Simulation summary

| Crystal | Symmetry | System | Functional | Remark | Result | experiment |
|---|---|---|---|---|---|---|
| BaPt2Sb2 | I4/mmm | - | GGA-PBEsol | - | calculated energy band gap 0.00 eV | BaPt2Sb2 (CaBe2Ge2 type, P4/nmm): band gap = 0 eV (a metal, no gap) |
| Ta8SeS3 | I4mm | at 3 GPa | LDA (VWN) | - | N(E) within ~0.4 eV of E_F 0.519 states/eV per atom | - |
| Ti2GaN | P63/mmc | +2.25% uniaxial strain along [0001] | r2SCAN meta-GGA | - | N(E) within ~0.2 eV of E_F 0.401 states/eV per atom; E(ε) − E(0) 5.043 meV/atom; uniaxial tensile stress (negative in compression) 5.589 GPa | - |
| RaAs2O6 | P-31m | - | TASK | doubtful | harmonic average of the effective mass of holes over crystal directions 2.083 m_0 | - |
| GaAl5As6 | Pmm2 | (001) plane strained biaxially by +2.4% | PET-OMAD-S (machine-learned potential) | - | E(ε) − E(0) 7.718 meV/atom; mean in-plane normal stress in the tension-positive convention 2.200 GPa | - |
| CsMg3ZnPAs2 | Pmm2 | (010) plane strained biaxially by -1.5% | HSE06 hybrid DFT | - | electron effective mass m* 0.32 m_0 | - |
| V2AlN | P63/mmc | - | PET-OMat-S (machine-learned potential) | without LO-TO splitting | top zone-centre optical mode 586 cm⁻¹ | - |
| ordered Cs1.5Na1.5As | P3m1 | - | MACE-MPA-0 (machine-learned potential) | - | G_VRH 5.76 GPa; Young's modulus (Voigt–Reuss–Hill average) 14.13 GPa; elastic stiffness constant C11 26.01 GPa; elastic stiffness constant C12 8.12 GPa; elastic stiffness constant C13 4.87 GPa; elastic stiffness constant C33 6.94 GPa | - |
| Pb3Si13 | R3m | +3% uniaxial strain along [0001] | PET-OMAD-S (machine-learned potential) | - | V/N 23.5 Å³/atom | - |
| CBr3F3Ge | C2/m | P = 4 GPa | PET-OMat-S+D3(BJ) (machine-learned potential) | - | V/N 19.5 Å³/atom | - |
| Mg2Ge5ZnO8 | P4mm | P = 2 GPa | rev-vdW-DF2 | - | strong optical absorption onset E_onset at 10 μm⁻¹ 2.668 eV; R at 589 nm 23.78 %; refractive index at a wavelength of 589 nm 2.880; absorption index k at 589 nm 0.244; refractive index at a wavelength of 193 nm 1.912; absorption index k at 193 nm 1.476 | - |
| ordered Sn0.5Si0.5As | I-42d | - | vdW-DF-cx | without LO-TO splitting | top zone-centre optical mode 388 cm⁻¹ | - |
| PtCoCu6 | P4/mmm | (001) plane strained biaxially by +2.4% | PET-OMat-S (machine-learned potential) | - | E(ε) − E(0) 4.047 meV/atom; mean in-plane normal stress in the tension-positive convention 1.982 GPa | - |
| NpCuSbO | P4/nmm | +5.4% shear strain between [110] and [001] | MVS | - | N(E) within ~0.2 eV of E_F 0.238 states/eV per atom; spin polarization around the Fermi energy 39.78 %; maximum local spin moment 3.372 Bohr magnetons | - |
| Cr3Ge | Fm-3m | - | r2SCAN meta-GGA | - | N(E) within ~0.2 eV of E_F 0.649 states/eV per atom; Fermi velocity averaged over the Fermi surface 2.381 10⁵ m/s; spin polarization around the Fermi energy -90.65 %; maximum local spin moment 3.009 Bohr magnetons | - |
| AlRuO3 | Pm-3m | - | GGA-PBEsol | - | refractive index at a wavelength of 193 nm 1.923 | - |
| Ga2CrTeO8 | Cmmm | (001) plane strained biaxially by +2.4% | GGA-PBEsol | - | V/N 10.6 Å³/atom | - |
| NiFe6Ge6 | Immm | - | MACE-MPA-0 (machine-learned potential) | - | heat of formation -0.04 eV/atom | - |
| LaPtAl | C2/m | on the lattice of LaNiAl | r2SCAN meta-GGA | - | Debye characteristic temperature from elastic data 249.0 K | - |
| Na2TaVS4 | P-62m | - | GGA-PBEsol | - | harmonic average of the effective mass of holes over crystal directions 1.060 m_0; ΔE vs. P-6m2 order -2.078 meV/atom | - |
| Pb2Hg3S4Se | Imm2 | - | r2SCAN meta-GGA | - | V/N 30.4 Å³/atom | - |
| Cs2NbBr4I2 | I4/mmm | - | WC | doubtful: it includes the strain energy of another functional's geometry | heat of formation -1.38 eV/atom | - |
| Mo2IrCo5 | Amm2 | - | PET-OMat-S (machine-learned potential) | without LO-TO splitting | top zone-centre optical mode 271 cm⁻¹ | - |
| Mo4AgGeC2 | P-6m2 | - | HSE06 hybrid DFT | - | calculated energy band gap 0.00 eV | - |
| Ag4In3 | I4/mmm | P = 5 GPa | SOGGA | - | V/N 18.1 Å³/atom | - |
| Ta3Mo5 | P4/mmm | - | GGA-PBEsol | - | N(E) within ~0.2 eV of E_F 0.486 states/eV per atom | - |
| Y2AgCd | P4/mmm | +3.6% biaxial strain in the (001) plane | GGA-PBEsol | - | N(E) within ~0.2 eV of E_F 0.948 states/eV per atom; Fermi velocity averaged over the Fermi surface 3.112 10⁵ m/s; mean in-plane normal stress in the tension-positive convention 2.638 GPa | - |
| Hf2ZrVN4 | Pmmm | P = 12 GPa | HSE06 hybrid DFT | - | net magnetic moment μ 0.25 μ_B/atom | - |
| MgScAlTe4 | I-4 | - | HSE06 hybrid DFT | - | lattice parameter a 6.211 Å; lattice parameter c 12.62 Å; D_calc 4.140 g/cm^3; nearest-neighbor distance averaged over all atoms 2.681 Å; min. Sc–1NN distance 2.800 Å; distance from scandium to the furthest atom in its first coordination sphere 2.800 Å | - |
| Ta2RhTe6 | C2/m | - | rVV10 | - | V/N 27.7 Å³/atom | - |
| Pd2Cu2Ag3 | Cm | - | vdW-DF3-opt1 | - | N(E) within ~0.2 eV of E_F 0.295 states/eV per atom | - |
| C16H11ClO | P1 | ε_[010] = +2.25%, uniaxial | r²SCAN+rVV10 | doubtful | electron effective mass m* 5.58 m_0 | - |